First-principles data

compound & space group & case & theory & remark & result & experiment \\
\hline
Ti4InSiC2 & P-6m2 & - & r²SCAN & - & density of states within about 0.2 eV of the Fermi energy 0.391 states/eV per atom & - \\
B1 Se1 Ti1 Zr1 & P-6m2 & - & MACE-MPA-0 (machine-learned potential) & - & elastic stiffness c44 102.8 GPa; VRH Poisson's ratio 0.252; polycrystalline longitudinal sound velocity 6.654 km s⁻¹; shear sound speed (polycrystalline) 3.832 km s⁻¹; Debye temperature from elastic wave velocities 501.0 K & - \\
AgAlS2 & R-3m & -3.6% uniaxial strain along [1-100] & HSE06 & - & calculated band-gap energy 2.50 eV & unstrained AgAlS2 (chalcopyrite, I-42d): band gap 3.13 eV \\
As1 Bi1 Sb2 Sc4 & P2/m & (001) plane strained biaxially by -2.4% & HSE06 & - & density of states within about 0.2 eV of the Fermi energy 0.110 states/eV per atom; E(ε) − E(0) 11.32 meV atom⁻¹; ⟨σ∥⟩ (tension positive) -3.163 GPa & - \\
Pb1 S1 Se1 Sn1 & P2/m & (010) plane strained biaxially by +1.6% & r²SCAN & - & lowest optical-branch frequency at the BZ center (negative for an imaginary mode) -100.1 1/cm & - \\
S2 Se1 Te3 Zn6 & P3m1 & - & PBEsol & - & lowest optical-branch frequency at the BZ center (negative for an imaginary mode) 28.45 1/cm; orientation-averaged phonon thermal conductivity at room temperature 6.904 W/m-K; κL (⊥ c, 300 K) 7.797 W/m-K; average κL at room temperature (isotopically pure) 7.113 W/m-K & - \\
Cu2 Mg1 S4 Si1 & I-42m & - & PET-OMAD-S (machine-learned potential) & without LO-TO splitting & highest phonon wavenumber at q = 0 (without LO–TO splitting) 501 1/cm & - \\
CsBeBrCl2 & Cc & - & r2SCAN+D3(BJ) & - & static εr 5.2 & - \\